Computed values

formula	space group	case	functional	remark	E$_{vac}$ − E$_F$ [eV]
NbVSb$_4$ (niobium vanadium antimonide)	Cm, No. 8	(010) surface, film thickness 3.6 Å	HISS	doubtful	4.94
MnPdS$_2$ (manganese palladium sulfide)	R$\bar{3}$m, No. 166	(10$\bar{1}$0) surface, film thickness 3.6 Å	HISS	doubtful: this k-mesh is coarse for a metal	5.15
CoPdNi	C2/m	(100) surface, 5.3 Å film	DFT-r2SCAN	-	4.62
TiMoSe4	Cm	sheet, 4 layers	HSE06+D3(BJ)	-	5.95
LaPd5Al2	I4/mmm	(100) surface, 10.4 Å film	HSEsol	-	4.15
Y3NiSn5	P-62m	(10-10) surface, 19.9 Å film	SG4	-	3.25
Pd5Au	C2/m	(100) surface, 4.5 Å film	AM05	-	5.26
Sc$_2$IrAl intermetallic	P4/mmm, No. 123	(110) surface, film thickness 7.0 Å	DFT-r2SCAN	-	4.08
V8N	P42/mnm	(100) surface, 17.2 Å film	r2SCAN+rVV10	-	4.86
La$_4$Sc intermetallic	I4/mmm, No. 139	(101) surface, film thickness 7.2 Å	DFT-HSE06	-	2.79
CaRh2GaSi	I4mm	(100) surface, 8.2 Å film	MS0	-	4.11
(11$\bar{2}$0)-oriented nickel(III) fluoride surface	R$\bar{3}$, No. 148	film thickness 7.2 Å	DFT-PBEsol	-	8.29
CoFeIP	Pmm2, No. 25	two-dimensional (2D) nanosheet, N = 2 layers	r2SCAN+rVV10	doubtful	3.07
(100)-oriented BIrNSr surface	P4/nmm, No. 129	film thickness 16.9 Å	rMS-RPBEl	-	3.42
Sc$_5$NiAg$_4$ intermetallic	-	(110)-cut slab, ~9 Å thick, indexed on the ordered crystal's axes, outermost Ag replaced by Cu	DFT-PBEsol	-	3.38
TaNb$_2$W$_8$ intermetallic	C2/m, No. 12	(001) surface, film thickness 20.6 Å	DFT-r2SCAN	-	3.81